First-principles data

H-terminated Si(111) (one H per surface Si atom), etch step (*Si)Si(OH)3 + H2O(g) → *SiH + Si(OH)4(g) (H2O breaking the last Si-Si back bond; once the site has reacted with 2 H2O), A_cell = 1.15 nm²
functional: HSE06-D3(BJ)//r2SCAN+rVV10 with a CCSD(T) cluster correction
remark: r2SCAN+rVV10 missed its lab check on barriers; may include the relief of strain in an etched pit
ΔE‡_rev (adsorbed products → TS): 2.97 eV